First-principles data

r2SCAN gives Zn_Si in zinc blende SiGe [F-43m, cubic] (ordered alloy, lowest-energy configuration for each charge state) (remark: not checked against measurements) a charge-state transition level (0/1−) referenced to the VBM of 0.04 eV, a pressure derivative of the (0/-1) level position above the valence-band maximum of -2 meV/GPa and a rate of change with pressure of EC − ET for the (0/-1) level of -16 meV/GPa.
r2SCAN+rVV10 predicts that one fluorine atom on free-standing single-layer hexagonal BN containing a single boron vacancy (remark: barely checked against measurements; a lower state that displaces an atom of the sheet isn't counted) has an Eb (most stable site, vs. free atom, positive when bound) of 2.89 eV, an energy relative to ½ F2 (at its deepest site) of -2.04 eV and an energy relative to an adatom on the pristine sheet (at its deepest site) of -1.26 eV.